Simulation summary

GeO2 (No. 20)
functional: PBEsol
remark: doubtful
hole conductivity effective mass (directional harmonic mean): 4.197 m_0

FeBiLaScO6 (No. 146)
functional: r2SCAN
remark: not the ground state
a: 5.682 Å
lattice parameter c: 13.88 Å
density: 6.994 g/cm^3
average nearest-neighbor distance: 2.084 Å
shortest Sc nearest-neighbour distance: 2.078 Å
distance from scandium to the furthest atom in its first coordination sphere: 2.114 Å

LaMnZn2 (P4/mmm)
functional: PET-OMat-S (machine-learned potential)
Voigt–Reuss–Hill shear modulus: 26.54 GPa
VRH-averaged elastic modulus E: 68.83 GPa
elastic modulus C11: 64.44 GPa
elastic modulus C12: 48.98 GPa
elastic modulus C13: 46.45 GPa
elastic modulus C33: 105.2 GPa

ZrSiC2 (No. 156), ε_biax = -1.6% in the (0001) plane
functional: r2SCAN+D3(BJ)-ATM
hole conductivity effective mass (directional harmonic mean): 0.845 m_0